## As₂Se₃, freestanding sheet
DFT-PBE results
remark: doubtful
lattice parameter a: 4.506 angstrom